Computed values

crystal & symmetry & case & method & result \\
\hline
AsCu$_2$GaSe$_4$ & #82 & - & DFT-r2SCAN & hole effective mass (harmonic mean over directions) 0.671 m_0; optical transition energy (median) 2.524 eV \\
CrP$_4$V$_3$ & #6 & -1% biaxial strain in the (001) plane & r²SCAN+rVV10 & theoretical band gap 0.0 eV \\